Computed values

Compound; Symmetry; System; Method; Remark; ²⁹Si isotropic hf coupling (Axx + Ayy + Azz)/3 [MHz]; Anisotropic HF interaction constant b for ²⁹Si (defined by A∥ = a + 2b) [MHz]
diamond cubic silicon; -; iron interstitial, charge 0, spin 1, about Td symmetry, nucleus: Si with 4 Si at 2.34 to 2.36 Å, 4.74 Å from the atom with the most spin, mean of 4 alike; r2SCAN on HSE06 geometries; the isotropic part lacks core polarization; 4.69; -0.38
beta-silicon nitride; -; yttrium substituting for silicon, charge -2, spin 1/2, about Cs symmetry, nucleus: Si with 4 N at 1.65 to 1.81 Å, 2.9 Å from the atom with the most spin, mean of 2 alike; r2SCAN on HSE06 geometries; "this charge is never the stable one; the isotropic part lacks core polarization"; -13.5; -12.3
alpha-quartz silica; -; germanium substituting for silicon, charge -1, spin 1/2, about C1 symmetry, nucleus: Si with 4 O at 1.60 to 1.64 Å, 2.97 Å from the atom with the most spin; PBEsol on HSE06 geometries; "a lower, rearranged state exists; the isotropic part lacks core polarization"; 6.84; -0.57
4H-SiC; P63mc; O on C's site next to O on C's site, 4H polytype, charge -1, spin 1/2, on the hexagonal site of C and the hexagonal site of C, about C1 symmetry, nucleus: Si with 3 C at 1.90 to 1.95 Å, 2.98 Å from the atom with the most spin; PBEsol on HSE06 geometries; the isotropic part lacks core polarization; -122; -10.4